C54 TiSi2 (032) twin boundary, with a the shortest axis and c the longest
functional: LDA + Landauer transport
remark: the same calculation in r2SCAN missed its lab check on pure metals' clean boundaries; its magnetic state is unsure
resistance–area product (RA): 1.78 fΩ m²
average probability of electron reflection: 52.4 %
Landauer conductance per unit cross-sectional area: 0.2937 ×10¹⁵ S/m²

the gas-phase reaction Si(OCH3)3(CH2CH2CH3) + SiF(OH)(OSiH3)2 → Si(OCH3)2(CH2CH2CH3)(OSiF(OSiH3)2) + CH3OH, second reactant: a molecular model of a silanol beside a fluoride; surface modeled: silica
functional: PBE0-D3(BJ)//ωB97X-D3(BJ)
remark: not checked against measurements
H(products) − H(reactants) at 298 K: -38.6 kJ/mol

θ-CuAl2 with Sn substituted on Al sites at the (101)[010] symmetric tilt grain boundary, Al substitutional site, 3.5 Å off the boundary plane, 1 solute/0.92 nm²
functional: r²SCAN
remark: not checked against measurements; a lower structure of the clean boundary exists
impurity segregation energy with respect to a substitutional lattice site in bulk CuAl2 (negative if bound): -0.07 eV

Al2O3-covered Si(001), Al atom (bonded to 4 O at 1.67 to 1.83 Å; 1.6 Å into the amorphous Al2O3 from the interface) in a stack
functional: PBEsol ΔSCF on HSE06 geometries
remark: atoms' shifts narrowly missed their lab check; one small model of the interface; the frozen core made Al's shifts 12% off in test molecules
Al 2p chemical shift from the average binding energy in the bulk-like region of the amorphous Al2O3: -0.82 eV
initial-state contribution to the Al 2p core-level shift relative to the mean line inside the amorphous Al2O3: -0.62 eV
final-state part of the Al 2p CLS (vs. a-Al2O3 interior mean): -0.20 eV

silicon nitride (space group P6_3/m), β-Si3N4-type phase, (01-10)[2-1-10] slip system, shear with all other strains free to relax
functional: GGA-PBEsol
true stress in shear at 18.4% strain: 17.3 GPa
true stress in shear at 18.8% strain: 16.6 GPa
true stress in shear at 19.2% strain: 14.6 GPa
true stress in shear at 21% strain: 14.6 GPa

amorphous InGaZnO4, O atom (neighbours Ga at 1.83 Å (which has 4 O), Zn at 2.02 Å (5 O), In at 2.06 Å (5 O)), defect-free, quenched sample 5, 1 eV broadening, energy scale calibrated to ZnO's measured peak
functional: r²SCAN with half a core hole
remark: such values missed their lab check; a learned potential made the glass
O K-edge absorption threshold (taken at a cross-section of 0.25 Mb): 531.51 eV
normalized first moment of the O K-edge XAS spectrum over 528–548 eV: 538.73 eV
energy of the 1st of 2 peaks in the oxygen K-edge X-ray absorption spectrum: 533.1 eV
O K-edge NEXAFS peak energy (2nd peak out of 2): 538.4 eV

c-silicon, B-vacancy complex, in the lowest-energy configuration along its migration path
functional: r²SCAN
remark: a rival form or path lies close; this method missed its lab check
lowest eigenvalue of the elastic dipole tensor in charge state 0 (positive for lattice expansion): -23.9 eV
second-largest principal component of the elastic dipole tensor for charge state 0 (positive if the defect expands the lattice): -9.8 eV
elastic dipole tensor, max. principal value (q = 0, > 0 for expansion): -5.1 eV

Cu/Cu(111), single adatom at a B-type step with alternating Cu and Al edge atoms
functional: transition-state theory on r²SCAN+rVV10
remark: this method missed its lab check on barriers; the added element's arrangement is assumed
per-path rate constant for hopping along the foot of the step at 25 °C: 910000 s⁻¹
per-path rate constant for hopping along the foot of the step at 100 °C: 1.8e+07 s⁻¹
per-path rate constant for hopping along the foot of the step at 250 °C: 5.3e+08 s⁻¹
per-path rate constant for hopping along the foot of the step at 400 °C: 3.5e+09 s⁻¹

Cd (single atom) / free-standing pristine 1L 1T-ZrS2, at the transition state for crossing the sheet
functional: r²SCAN+rVV10
remark: the spin state depends on the k-mesh
Hirshfeld magnetic moment of Cd: 0.01 Bohr magnetons
net spin magnetization: 2 Bohr magnetons

gaseous YCl3(OMe2)⁺, doublet, cation of: trichloro(dimethyl ether)yttrium
functional: ωB97X-D3(BJ)
ZPVE: 2.324 eV

Ru(tmm)(CO)3 adsorbed on Ru/Si-terminated CsCl-type RuSi(110) precovered with 2.4 tmm per nm², 1.7 nm² cell, tmm: trimethylenemethane
functional: rev-vdW-DF2
remark: this method missed its lab check on clean surfaces
surface binding energy of the adsorbate, Eb (negative if bound): -0.57 eV
change in adsorbate binding energy from the clean surface (positive = weakened, negative = strengthened): -0.09 eV

decomposition of adsorbed Ir(CH2CHCH2)(CO)3 to adsorbed Ir(CO)3 and adsorbed CH2CHCH2 on Al/Ir-terminated IrAl(110)
functional: rev-vdW-DF2
remark: this method missed its lab check
barrier height from the adsorbed reactant to the transition state: 0.47 eV
ETS − E(gas-phase reactant): -3.14 eV

polar Pca2₁ Hf0.5Zr0.5O2 containing Pb on 3.12% of cation sites together with compensating O-site vacancies on 1.56% of O sites, σ = 0, Zr16Hf15PbO63 SQS (one configuration), homogeneous P reversal through Pbcm, O anions traversing the metal planes
functional: GGA-PBEsol
remark: not checked against measurements
ΔEsw (switching barrier): 144.6 meV per formula unit
energy of the switched state referenced to the as-built state, dopants staying on the same sites: 0.8 meV per formula unit
Psp (half the switching charge along c): 65.3 μC cm⁻²

Al8Mo3 (space group C2/m), jump of one host Mo atom into a neighboring Mo vacancy, 3.33 Å jump with fractional vector -0.19, 0, -0.32, from the 4i Mo site to an equivalent one, cell with β = 101°
functional: GGA-PBEsol
remark: not checked against measurements
migration energy Em: 3.46 eV

splitting of chemisorbed SiHF3 into adsorbed SiF3 and a hydrogen adatom on Si-terminated Mo5Si3(110)
functional: harmonic transition-state theory on rev-vdW-DF2
remark: this method missed its lab check on barriers; the saddle is mainly another motion than the bond's breaking
log10 of the forward rate coefficient in s⁻¹ at 200 °C: 10.0
log10 of the forward rate coefficient in s⁻¹ at 300 °C: 10.3
log10 of the forward rate coefficient in s⁻¹ at 400 °C: 10.5
300 °C reverse rate constant per site at unit coverages, log10(k/s⁻¹): 2.0
log10 of the reactive sticking probability at 300 °C: -3.0

C-substituted, otherwise H-terminated Si(001)-2×1 (a single C, paired with the first atom in its dimer), reaction Cl* + H* → HCl(g) (recombinative desorption) at neighbouring atoms of two dimers in one row (Si-Cl and Si-H), in-plane supercell area 2.36 nm²
functional: HSE06-D3(BJ)//r²SCAN+rVV10 with a ωB97M-V cluster correction
remark: r2SCAN+rVV10 missed its lab check on barriers; a state with two lone dangling bonds may have a lower, spin-polarized form; the saddle may be that of another motion
activation energy barrier (Ea): 3.31 eV
activation energy of the reverse reaction starting from the adsorbed products: 0.08 eV

Ru(C6H6)(CHD)-based thermal ALD of Ru on a Ru(0001) substrate with N2O as the counter-reactant, doses: 10 Pa for 2 s then 100 Pa for 10 s, with 5 s purges, chd: 1,3-cyclohexadiene
functional: a mean-field microkinetic model on r²SCAN+rVV10//rev-vdW-DF2 (worse than guessing on published processes)
remark: this model missed its lab check; the model has no sink for the precursor's carbon, so any that stays limits growth; self-limited growth
net Ru GPC at 400 °C: 2.5 atoms/nm²

hydroxylated monoclinic ZrO2(-111), with 4.5 bridging OH per nm², C atom (in C4H10O3P; bonded to 2 H and 2 C; one of 2 alike) of reacted BuPO3H2 (split into C4H10O3P (on Zr) and H (on O)), coverage 0.75 per nm²
functional: r²SCAN ΔSCF on r²SCAN+rVV10 geometries
remark: not checked against measurements; other products may be lower
core-level C 1s binding-energy shift (relative to C bonded to 2 H and 2 C in gaseous BuPO3H2, 1.52 and 1.52 Å from its heavy neighbours): -0.78 eV
initial-state part of the C 1s shift (relative to C bonded to 2 H and 2 C in gaseous BuPO3H2, 1.52 and 1.52 Å from its heavy neighbours): 0.05 eV
final-state (screening) part of the C 1s shift (relative to C bonded to 2 H and 2 C in gaseous BuPO3H2, 1.52 and 1.52 Å from its heavy neighbours): -0.83 eV

glassy SiO2 of low density, one Xe atom, at the bottleneck of one simulation cell, within a ring of 9 Si and 9 O, centered 2.69 Å from the nearest atom of the unperturbed glass, shortest contact Xe···O 3.06 Å
functional: r²SCAN+rVV10
remark: not checked against measurements; the glass is a bond-switching model; the top is approximate, as no saddle converged
permeation barrier (highest point on the lowest-barrier path through the glass, relative to the free gas): 0.28 eV
migration barrier from the lowest-energy site to the highest saddle point on the most favorable path through the glass: 0.61 eV
zero-point contribution to the permeation barrier: 0.01 eV

amorphous In-Ga-Zn-O (In:Ga:Zn = 3:1:2), O atom (bonded to 2 In and 2 Zn; 3.07 Å from the defect) at an O vacancy holding one H (charge -1; as H on metal; the missing O was bonded to 2 In, 1 Ga and 1 Zn; nearest metals Zn at 1.9 Å, Ga at 2.0 Å, In at 2.1 Å, In at 2.4 Å and Ga at 3.4 Å)
functional: r²SCAN
remark: not checked against measurements; a learned potential made the glass; it may ionize in a larger cell; metals trap two of the electrons, and in HSE06 such forms are almost never as stable as charge +1; without the cell's charged background, about 0.2 eV higher per unit of positive charge; with the core hole its sign may differ
initial-state O 1s core-level binding energy shift relative to the O average in the defect-free film: 0.58 eV
initial-state oxygen 1s core-electron binding energy minus that of the same atom without the defect: 0.10 eV

the aqueous cleavage of the Zn-O bond of Zn(OH)(H2O)2-OIn(OH)2(H2O) (a cluster model of an oxide of In, Ga, Zn or Sn, such as IGZO or ITO) by acid hydrolysis with H3O⁺, 3 further explicit waters, etchant at 1 mol/L, hydrolysis
functional: ωB97M-V/C-PCM//B3LYP-D4
remark: this method missed its lab check; includes the metal's uptake of water; the metal may hold too few waters; forms with a further bridge, which can be much lower, were left out
Gibbs free energy of association of the separated reactants into the reactant complex at 25 °C: -70.5 kJ/mol
ΔGTS relative to the free reactants for Zn–O bond scission at 25 °C: -36.2 kJ/mol
Gibbs free energy of the product complex relative to the separated reactants at 25 °C: -44.2 kJ/mol

Rh(111) clean surface, reaction H2O → OH* + H* (dissociative adsorption), in-plane supercell area 0.99 nm²
functional: r²SCAN+rVV10
remark: not checked against measurements; r2SCAN+rVV10's magnetism here may be an artefact
reactant adsorption energy (negative if bound): -0.63 eV
reaction energy ΔE, separated reactants → product: -0.69 eV
reaction energy relative to the separated reactants, product at the best site found: -0.77 eV

the aqueous reaction H3PO4 + Ti(OH)3(NHTi(OH)3) → Ti(OH)3(OP(O)(OH)2) + Ti(OH)3(NH2), undissociated molecules at 1 mol/L in pure water, no explicit solvent
functional: r²SCAN-D4/SMD//B3LYP-D4
remark: checked against only a few measurements
G(products) − G(reactants) at 25 °C: -88.6 kJ/mol

ordered Hf0.5Zr0.5O2 (space group Pc), Al on the Zr site, polar orthorhombic phase, Hf and Zr in alternate (001) planes, charge 0, spin 1/2, about C1 symmetry, nucleus: O with 1 Al at 1.97 Å, 1 Hf at 2.35 Å and 1 Zr at 2.47 Å, with the most spin
functional: PBEsol on HSE06 geometries
remark: a lower, rearranged state exists
isotropic part of the ¹⁷O hyperfine tensor: -27.2 MHz
¹⁷O axial hyperfine parameter b with A∥ = a + 2b: -93.0 MHz
CQ(¹⁷O): -9.12 MHz
net spin within the atom's Voronoi cell: 0.624 electrons